DFT results

## ScNi4Cu in F-43m, #216, neutral Cu antisite on the Sc site, 24-atom supercell, elemental reference states
DFT-LDA results
remark: doubtful: it includes the strain energy of another functional's geometry
formation energy: 3.66 eV

## SrNi2Si2 in I4/mmm, #139, neutral vacancy on the Sr sublattice, 25-atom supercell, elemental reference states
MS1 results
remark: doubtful: it includes the strain energy of another functional's geometry
formation energy: 3.48 eV